When an O atom (bonded to 1 Ga and 2 Zn; 3.93 Å from the defect) at interstitial H (charge -1; as H on metal; nearest metals Ga at 1.5 Å, Ga at 2.6 Å, Zn at 2.9 Å, Zn at 3.0 Å and Ga at 3.1 Å) in gallium zinc oxide (amorphous, 1 Ga per 2 Zn) is calculated with LAK on r2SCAN geometries (remark: such values missed their lab check; a learned potential made the glass; usually not the lowest form at this charge; includes a lasting rearrangement of the glass), the C_Q(¹⁷O) is 5.00 MHz.

We ran r2SCAN meta-GGA on an In atom (bonded to 6 O; 3.98 Å from the defect) at an O vacancy (charge +2; the missing O was bonded to 4 In; nearest metals In at 2.2 Å, In at 2.5 Å, In at 2.5 Å, In at 2.6 Å and In at 3.1 Å) in amorphous phase of In-Ga-Zn-O with 4:1:1 cation stoichiometry (remark: not checked against measurements; a learned potential made the glass; without the cell's charged background, about 0.2 eV higher per unit of positive charge; with the core hole its sign may differ) and found that its initial-state contribution to the In 1s binding energy shift from the average over In atoms in the defect-free film is -0.18 eV and its initial-state In 1s core-level shift (CLS) from the same atom's binding energy in the pristine structure is 0.20 eV.

We ran PBEsol ΔSCF on r2SCAN+rVV10 geometries on a surface O atom (bonded to Ga, and to Mo of the adsorbate; 0.2 Å above the adsorbate-free surface's top heavy atom) beside intact adsorbed MoO2Cl2 on bare β-Ga2O3(010) (coverage 0.73 per nm²) (remark: its lab check passed, but had no case like this; the surface is metastable, as it has a lower form; at best metastable, as a reacted form is lower) and found that its O 1s core-level binding energy (CLBE, from the surface's pre-adsorption vacuum level, aligned to one measured peak) is 537.22 eV and its ΔE_B(O 1s) relative to the substrate line is 0.80 eV.

We ran RPBE//r2SCAN+rVV10 on the removal of one surface atom as SiS(g) on (010)-oriented NiSi (Pnma axes, b shortest) with 10.6 sulfur atoms per square nanometer adsorbed on its previously bare surface (1.13 nm² cell) (remark: not checked against measurements; a rebuilt layer, which a real surface needn't reach; an upper bound; the starting surface has a lower form) and found that its energy cost of removal at the easiest site found, with any ligands abstracted from the surface is 2.27 eV.

We ran RPBE on cobalt at a coherent Σ3 (111)[1-10] twin boundary in face-centered cubic iridium (1.3 solute atoms per nm²) (remark: the same calculation in r2SCAN missed its lab check) and found that its strongest-binding-site segregation energy, relative to the most stable site in bulk Ir (negative if bound) is -0.13 eV.

When interstitial silver (Ag(i)) in monoclinic HfO2 (P2_1/c) (charge +2, spin 1/2, about Ci symmetry, nucleus: Hf with 7 O at 2.04 to 2.22 Å, 2.99 Å from the atom with the most spin, mean of 2 alike) is calculated with HSE06 hybrid DFT (remark: hardly checked against measurements for such a metal; the isotropic part lacks core polarization), the ¹⁷⁷Hf A-tensor eigenvalue of smallest magnitude is -5.51 MHz, the ¹⁷⁷Hf principal hyperfine coupling constant (middle by magnitude) is -5.81 MHz and the ¹⁷⁷Hf principal hyperfine coupling constant (largest in magnitude) is -6.47 MHz.

We ran rev-vdW-DF2 on PtO(cod) adsorbed on Pt(111) (cod: 1,5-cyclooctadiene) and found that its Bader net charge Q_ads is 0.01 e, its work function change upon adsorption at one adsorbate per 1.69 nm² is -1.32 eV and its highest harmonic wavenumber of the adsorbate is 3051 1/cm.

When an In atom (bonded to 5 O; 2.39 Å from the defect) at interstitial H (charge +1; as a hydroxyl; nearest metals In at 2.4 Å, Zn at 2.6 Å, In at 2.6 Å, In at 2.9 Å and Ga at 3.0 Å) in amorphous phase of In-Ga-Zn-O with 3:1:1 cation stoichiometry is calculated with LAK on r2SCAN geometries (remark: such values missed their lab check, which had only other elements; a learned potential made the glass), the ¹¹⁵In quadrupole coupling C_Q (eQV_zz/h) is 219 MHz.